PET-OMat-S (machine-learned potential) gives Hf2TiMoO8 (C2/m) a lowest optical phonon at the zone centre (negative if imaginary) of -160.0 cm⁻¹.
LDA predicts that Mo8Cr (I4/mmm) (+2% (001) biaxial strain) has a density of states within about 0.2 eV of the Fermi level of 0.689 states/eV per atom.
HSEsol gives TaNb2MoC4 (Cm) (shear strain of +5.4% between the [100] and [010] directions) a density of states within about 0.2 eV of the Fermi level of 0.196 states/eV per atom, an energy relative to the unstrained cell of 28.35 meV/atom and a shear stress of 15.63 GPa.
r²SCAN predicts that Ga5AlN2As4 (Cm) (-3% [001] uniaxial strain) has an energy relative to the unstrained cell of 8.349 meV/atom and a uniaxial stress, positive in tension of -4.935 GPa.
r²SCAN predicts that V2ZrTaW4Si4 (Amm2) has a bulk modulus of 236 GPa.
PBEsol predicts that Ca4Ir2Co2AlGa (C2) has a volume of 19.4 Å³/atom.
revTPSS predicts that Hf3NbC2Si2 (P3m1) has a reflectance at 589 nm of 48.75 %, a refractive index at 589 nm of 3.407, an extinction coefficient at 589 nm of 2.677, a refractive index at 193 nm of 2.067 and an extinction coefficient at 193 nm of 2.314.
CHGNet 0.3.0 (machine-learned potential) predicts that Mg2ZrTiO6 (R3) (-2.4% (11-20) biaxial strain) has a volume of 10.9 Å³/atom.
PBEsol gives HgMg2S2Te (P3m1) (+0.5% [0001] uniaxial strain) an energy relative to the unstrained cell of 0.108 meV/atom and a uniaxial stress, positive in tension of 0.277 GPa.
PBEsol gives SrTiO3 (Amm2) an energy relative to the P4mm structure of -0.04 meV/atom.
rVV10 predicts that C6H8As2 (P2_1/c) (at p = 4 GPa) has a mean electron mass of 0.47 m_e.
HSE06+D3 gives LaFCl2 (P6_3/mmc) (-0.8% (0001) biaxial strain) a calculated band gap of 6.05 eV.
HSE06 gives VRuGa (P6_3/mmc) an energy of formation of -0.39 eV/atom.
r²SCANh predicts that C2H6Cl5SeTa (Cmc2_1) (+1% (001) biaxial strain) has a calculated smallest direct gap of 3.260 eV.
HSE06+D3 gives Sr2TeCl2 (R-3m) a calculated smallest direct gap of 3.901 eV, a shear modulus (Hill average) of 8.71 GPa, a Young's modulus (Hill average) of 22.35 GPa, an elastic constant C11 of 49.87 GPa, an elastic constant C12 of 14.14 GPa and an elastic constant C13 of 8.01 GPa.
PET-OMat-S (machine-learned potential) gives FeNi9Zn2 (P4/mmm) a lowest optical phonon at the zone centre (negative if imaginary) of 101.6 cm⁻¹.
rSCAN predicts that CdPbP2 (P-4m2) has an energy of formation of 0.03 eV/atom.
HSE06 predicts that Zn4STe3 (P3m1) has a calculated band gap of 1.40 eV.
PBEsol predicts that Ta4Fe3 (P6/mmm) has a volume of 14.5 Å³/atom.
PET-OMat-S (machine-learned potential) gives Mg4MnSe4Te (I-4) an elastic constant C44 of 20.45 GPa, a Poisson's ratio (Hill average) of 0.352, a longitudinal speed of sound in a polycrystal of 4.182 km/s, a transverse speed of sound in a polycrystal of 1.996 km/s and an elastic Debye temperature of 220.2 K.
PET-OMat-S (machine-learned potential) gives CdZn5 (P-62m) a bulk modulus of 59 GPa.
r²SCAN+D3(BJ) gives ZrSnPtSe6 (P3m1) (+1% (0001) biaxial strain) a volume of 24.6 Å³/atom.
LDA gives Sc2SbS (R-3m) an elastic constant C13 of 75.18 GPa, an elastic constant C33 of 154.7 GPa, an elastic constant C44 of 80.37 GPa, a Poisson's ratio (Hill average) of 0.258, a longitudinal speed of sound in a polycrystal of 5.765 km/s and a transverse speed of sound in a polycrystal of 3.290 km/s.
MACE-MPA-0 (machine-learned potential) predicts that Ta3NbC5 (Cm) has a bulk modulus of 225 GPa.
r²SCAN+rVV10 gives Bi4SSeTe4 (Cm) a hole mass (harmonic mean over directions) of 0.282 m_e.
HSE06 predicts that LiLa2O3H (Immm) (+4.5% shear strain between [100] and [010]) has a calculated smallest direct gap of 4.020 eV, a hole mass (harmonic mean over directions) of 0.891 m_e, an energy relative to the unstrained cell of 4.961 meV/atom and a shear stress of 2.886 GPa.
PBEsol gives CdTiGa2 (P4/mmm) an elastic Debye temperature of 349.4 K.
rev-vdW-DF2 predicts that C2N2Te2 (P2_12_12_1) (at p = 4 GPa) has a mean electron mass of 1.20 m_e.
rVV10 predicts that C4H12Br6O4Ta2 (P-1) (at 0.5 GPa) has a calculated band gap of 2.39 eV.
EAM (force field) predicts that Ti3Co2Au3 (P-62m) (shear strain of +2.25% between the [11-20] and [0001] directions) has an energy relative to the unstrained cell of 1.142 meV/atom and a shear stress of 1.003 GPa.
MS1 gives CrFe5Al2 (I4/mmm) (+1.2% uniaxial strain along [001]) a calculated band gap of 0.00 eV.
r²SCAN+D3(BJ) predicts that ZrSe2 (R-3m) has an elastic constant C33 of 34.70 GPa, an elastic constant C44 of 3.96 GPa and a Poisson's ratio (Hill average) of 0.282.